DFT results

formula  space group  system  method  remark  magnetic moment [Bohr magnetons per atom]
rhombohedral ordered Ta₀.₅Nb₀.₅VO₃  R3, No. 146  spins ferromagnetic  rMS-RPBEl  -  0.40
monoclinic Gd6 Ge1 Se2 Te3  C2/m, No. 12  -  DFT-HSE06  not the ground state  3.62
γ-MnS  P63mc  at 4.5 GPa  WC  not the ground state; doubtful: differences from other cells or methods may come from unequal k-meshes, smearings or other settings  2.22
monoclinic Ni7 Ru3  C2/m, No. 12  -  DFT-PBEsol  -  0.11
tetragonal Al5 Mn2 Sc1  I4/mmm, No. 139  -0.8% biaxial strain in the (001) plane  DFT-r2SCAN  -  0.00
CrPt4  I4/m  -  DFT (LDA)  not the ground state  0.44
orthorhombic Fe1 Pt2 Si1  Fmmm, No. 69  -  v2-sregTM  -  0.66
NiVO4  P2/c  at 3 GPa  DFT-PBEsol  -  0.15
hexagonal Co3 Ga1 Ge2  P6/mmm, No. 191  -  MS-B86bl  -  0.16
monoclinic Ba1 In1 O6 Ti2  Cm, No. 8  -  MS-PBEl  -  0.10
hexagonal Ga2 Gd1  P6/mmm, No. 191  +3% uniaxial strain along [1-100]  PBEsol+SOC  -  2.37
cubic Co1 O1  F4̄3m, No. 216  spins up-up-down-down  WC  -  0.00
Mn2AgSnS4  I-42m  -  vdW-DF-C09  -  0.00
SrCaRu2O6  P4/mmm  on the lattice of SrCaSn2O6  mTASK  -  0.52
trigonal Hf3 S4 Se4 V1  P3̄m1, No. 164  -  PBEsol+SOC  -  0.09
rhombohedral Fe3 Mn3 Pt2  R3̄m, No. 166  at 1.5 GPa  DFT-HSE06  not the ground state; doubtful: the run may have ended in a false, metastable or unconverged electronic or spin state  2.21